DFT results

Calculations on a Zn atom (neighbours O at 1.87, 1.89 and 1.90 Å; nearest metal In at 2.99 Å; 2.36 Å from the defect) at an O vacancy holding one H (charge 0; as H on metal; the missing O was bonded to 2 In and 1 Zn; nearest metals In at 1.9 Å, In at 2.2 Å, Zn at 2.4 Å, Ga at 3.4 Å and Ga at 3.6 Å) in am-InGaZnO4 with HSE06 on r2SCAN geometries (remark: not checked against measurements; a learned potential made the glass; it may ionize in a larger cell; the isotropic part lacks core polarization; this form is never the stable one in HSE06) yield an isotropic value of the ⁶⁷Zn hyperfine A tensor of 55.1 MHz, a smallest-magnitude ⁶⁷Zn A-tensor principal component of 49.0 MHz, a ⁶⁷Zn hyperfine coupling A_yy (intermediate-magnitude principal value) of 51.7 MHz and a principal ⁶⁷Zn hyperfine coupling constant of largest magnitude of 64.6 MHz.